Simulation summary

When C2 N2 O1 Si4 (space group Pnma) is calculated with r²SCAN, the density is 2.98 g/cm³, the energy above competing phases is 101 meV/atom and the cohesive energy is 6.20 eV/atom.

We ran r²SCAN on Na1 Nb1 O3 (space group P-1) and found that its bulk modulus is 27 GPa. In experiments on Na1 Nb1 O3 (Pbcm), the bulk modulus is 157.5 GPa (298 K).

We ran r²SCAN on Nb2 O5 Ta1 (space group R-3) and found that its formation energy is -2.67 eV/atom.

When (CH3F)2(Cl2) (space group C2/m) is calculated with HSE06, the theoretical band gap is 4.55 eV.

When Ge1 O2 Zr2 (space group P-1) is calculated with r²SCAN, the density is 6.37 g/cm³, the energy above competing phases is 77 meV/atom, the cohesive energy is 6.71 eV/atom and the states at Fermi level is 0.17 per eV per atom.

We ran r2SCAN+rVV10 on SnSe3 (space group P1) and found that its formation energy is -0.32 eV/atom.

When Ba2 F7 In1 (space group P4/mbm) is calculated with r²SCAN, the volume is 19.0 Å³/atom.

When Mo1 N3 Na3 (space group C2/m) is calculated with r²SCAN, the formation energy is -0.48 eV/atom.